Task: estimate the r2SCAN result for monoclinic FeBe15O16 (Cm).
Answer: ρ 3.24 g/cm3, formation energy ΔEcp relative to the most competing phases 61 meV per atom and E_coh 6.17 eV per atom

Q: What does r2SCAN+rVV10 give for monoclinic SnCdAg2Se3S (Cm)?
A: The ρ is 5.58 g/cm3 and the E_coh is 3.17 eV per atom.

Q: What does revTPSS give for orthorhombic ordered TiGe0.5Si1.5 (Pmmn)?
A: The ρ is 4.88 g/cm3 and the DOS at EF is 0.25 per eV per atom.

Q: What does r2SCAN give for cubic RhNi4Nb (F-43m)?
A: The ρ is 9.91 g/cm3, the formation energy ΔEcp relative to the most competing phases is -9 meV per atom, the E_coh is 5.34 eV per atom and the DOS at EF is 0.61 per eV per atom.

Task: estimate the r2SCAN+rVV10 result for orthorhombic ZnP (Pbca).
Answer: ρ 4.71 g/cm3, formation energy ΔEcp relative to the most competing phases 28 meV per atom and E_coh 2.86 eV per atom

Q: What does r2SCAN+rVV10 give for orthorhombic NbCa2O4 (Pbam)?
A: The ρ is 4.42 g/cm3, the formation energy ΔEcp relative to the most competing phases is 74 meV per atom and the E_coh is 6.37 eV per atom.

Q: What does PBEsol give for monoclinic IrMgO4 (P21/c)?
A: The ρ is 7.23 g/cm3, the formation energy ΔEcp relative to the most competing phases is 61 meV per atom and the DOS at EF is 0.50 per eV per atom.

Q: What does PBEsol give for hexagonal Os3LuB2 (P6/mmm)?
A: The ρ is 16.40 g/cm3, the formation energy ΔEcp relative to the most competing phases is 115 meV per atom and the DOS at EF is 0.44 per eV per atom.

As measured, Mn2Sb (P4/nmm) has a density of 7 g/cm³ (tetragonal, 298 K).
Task: estimate the r2SCAN result for Cu2Sb-type dimanganese antimonide.
Answer: ρ 6.77 g/cm3, formation energy ΔEcp relative to the most competing phases -1 meV per atom, E_coh 3.16 eV per atom and DOS at EF 0.51 per eV per atom

Q: What does r2SCAN give for NbTcBe4 (F-43m)?
A: The ρ is 5.96 g/cm3, the formation energy ΔEcp relative to the most competing phases is -99 meV per atom, the E_coh is 5.09 eV per atom and the DOS at EF is 0.08 per eV per atom.

Q: What does r2SCAN+rVV10 give for orthorhombic InMgLiO3 (Imm2)?
A: The ρ is 5.31 g/cm3, the formation energy ΔEcp relative to the most competing phases is 13 meV per atom and the E_coh is 4.76 eV per atom.

Q: What does HSEsol give for triclinic In15BiTe8Se16 (P1) (spin polarization neglected)?
A: The ρ is 5.09 g/cm3.

Task: estimate the r2SCAN result for tetragonal Hf12Mg4ON15 (I4/mmm) (spin polarization neglected).
Answer: ρ 11.33 g/cm3, E_coh 6.81 eV per atom and DOS at EF 0.162 per eV per atom

Task: estimate the r2SCAN result for hexagonal ZnBe3Ti2 (P63/mmc).
Answer: ρ 4.35 g/cm3, formation energy ΔEcp relative to the most competing phases 11 meV per atom, E_coh 3.96 eV per atom and DOS at EF 0.40 per eV per atom

Task: estimate the r2SCAN+rVV10 result for monoclinic TiGe2O6 (C2/c).
Answer: ρ 4.20 g/cm3, formation energy ΔEcp relative to the most competing phases 83 meV per atom and E_coh 5.66 eV per atom

Q: What does r2SCAN give for orthorhombic Cu4Sr3Ge4 (Immm)?
A: The ρ is 5.84 g/cm3, the formation energy ΔEcp relative to the most competing phases is 30 meV per atom, the E_coh is 3.75 eV per atom and the DOS at EF is 0.40 per eV per atom.

Q: What does r2SCAN give for monoclinic Ni5Ba2Ge4 (C2/m)?
A: The ρ is 6.78 g/cm3, the formation energy ΔEcp relative to the most competing phases is 2 meV per atom, the E_coh is 4.37 eV per atom and the DOS at EF is 0.60 per eV per atom.

Q: What does r2SCAN give for hexagonal AuCaAs (P63/mmc)?
A: The ρ is 7.72 g/cm3, the formation energy ΔEcp relative to the most competing phases is -122 meV per atom, the E_coh is 3.78 eV per atom and the DOS at EF is 0.03 per eV per atom.

Measurements on CaMnC2O6 (R-3) find a density of 3.12 g/cm³ (kutnohorite).
Q: What does r2SCAN+rVV10 give for kutnahorite (CaMnC2O6)?
A: The ρ is 3.24 g/cm3, the formation energy ΔEcp relative to the most competing phases is 4 meV per atom and the E_coh is 5.95 eV per atom.

Q: What does r2SCAN+rVV10 give for AgCdAlTe3 (C2221)?
A: The ρ is 5.52 g/cm3, the formation energy ΔEcp relative to the most competing phases is 4 meV per atom and the E_coh is 3.06 eV per atom.

Q: What does r2SCAN give for hexagonal SnGaNb4C2 (P-6m2)?
A: The ρ is 8.00 g/cm3, the formation energy ΔEcp relative to the most competing phases is 9 meV per atom, the E_coh is 6.42 eV per atom and the DOS at EF is 0.45 per eV per atom.

When Ca3V2O8 (II, trigonal, R3c) is measured, the density is 3.172 g/cm³.
Task: estimate the r2SCAN result for triclinic calcium orthovanadate (Ca3V2O8) (P-1) (spin polarization neglected).
Answer: ρ 3.54 g/cm3 and E_coh 6.04 eV per atom

Q: What does r2SCAN+rVV10 give for monoclinic MgBiYSe4 (P2/m)?
A: The ρ is 5.80 g/cm3, the formation energy ΔEcp relative to the most competing phases is 55 meV per atom and the E_coh is 4.09 eV per atom.

Q: What does r2SCAN give for monoclinic CoPrC2 (Cc)?
A: The ρ is 7.07 g/cm3, the formation energy ΔEcp relative to the most competing phases is -78 meV per atom and the DOS at EF is 0.15 per eV per atom.